Computed values

polar orthorhombic HfO2 in Pca21, No. 29, N incorporated on the O sublattice (NO), on the O site with 3 Hf neighbours at a mean 2.10 Å, net spin 1 μB at charge +2 and 0 μB at charge +1, in a metastable form at charge +1
functional: HISS
remark: such barriers missed their lab check, and real ones can be far lower
classical capture barrier from the configuration-coordinate curves (electron capture at charge +2): 1.98 eV
Marcus capture barrier (electron capture at charge +2): 1.60 eV
classical capture barrier from the configuration-coordinate curves (hole capture at charge +1): 0.37 eV
Marcus capture barrier (hole capture at charge +1): 0.37 eV